Simulation summary

r2SCAN gives MgCoSi in Pnma a ρ_calc of 4.50 g/cm³, an energy above the convex hull of competing phases of 11 meV atom⁻¹, a cohesion energy of 4.01 eV per atom and a DOS at the Fermi level of 0.53 per eV per atom.

r2SCAN predicts that Ba9Sc2Hf6O23F2 in I4/mmm has a ρ_calc of 7.32 g/cm³, an energy above the convex hull of competing phases of 19 meV atom⁻¹ and a cohesion energy of 6.77 eV per atom.

r2SCAN gives Ta3PtGe2C in Fd-3m a ρ_calc of 14.61 g/cm³, an energy above the convex hull of competing phases of 97 meV atom⁻¹, a cohesion energy of 6.87 eV per atom and a DOS at the Fermi level of 0.37 per eV per atom.

r2SCAN gives HfSiS in P4/nmm a ρ_calc of 7.94 g/cm³, an energy above the convex hull of competing phases of -74 meV atom⁻¹, a cohesion energy of 5.92 eV per atom and a DOS at the Fermi level of 0.12 per eV per atom.

r2SCAN predicts that Zr2Ti19Al39 in Pmm2 has a ρ_calc of 3.72 g/cm³, an energy above the convex hull of competing phases of 14 meV atom⁻¹, a cohesion energy of 4.48 eV per atom and a DOS at the Fermi level of 0.38 per eV per atom.

r2SCAN gives Ni2Tl3 in P-3m1 a ρ_calc of 12.43 g/cm³, a cohesion energy of 2.89 eV per atom and a DOS at the Fermi level of 0.343 per eV per atom.

PBE0 predicts that Ba23Sr6BeO30 in P1 has a ρ_calc of 5.72 g/cm³.

r2SCAN+rVV10 predicts that ScCdSbTe in P4/mmm has a ρ_calc of 6.34 g/cm³, a cohesion energy of 3.42 eV per atom and a DOS at the Fermi level of 0.228 per eV per atom.

r2SCAN gives cristobalite-type PON in I2_12_12_1 a ρ_calc of 2.72 g/cm³, an energy above the convex hull of competing phases of -56 meV atom⁻¹ and a cohesion energy of 4.96 eV per atom.

r2SCAN predicts that Mo2IrPt in Pmma has a ρ_calc of 16.11 g/cm³, an energy above the convex hull of competing phases of -14 meV atom⁻¹, a cohesion energy of 6.35 eV per atom and a DOS at the Fermi level of 0.53 per eV per atom.

HSE06 gives Y2ThGeSi4 in Amm2 a ρ_calc of 5.96 g/cm³ and an energy above the convex hull of competing phases of 33 meV atom⁻¹.

r2SCAN+rVV10 predicts that Pb2Sc7N6 in P6_3/mmc has a ρ_calc of 6.37 g/cm³, an energy above the convex hull of competing phases of 48 meV atom⁻¹, a cohesion energy of 6.13 eV per atom and a DOS at the Fermi level of 0.33 per eV per atom.